First-principles data

amorphous Ir37W63 alloy
functional: r2SCAN
remark: a learned potential made the glass; some cells are partly ordered; this method failed its lab check
thermal conductivity (electron + phonon) at 600 K: 10.5 W m-1 K-1